DFT results

At the derived from HSE06, and from the study of a defect (r2SCAN, against HSE06's band edges) level, substitutional Fe on the In site (FeIn) in Ca₃In₂O₆ (Pmc2₁, #26) shows an energy separation between the iron acceptor level and the closer band edge of 0.72 eV.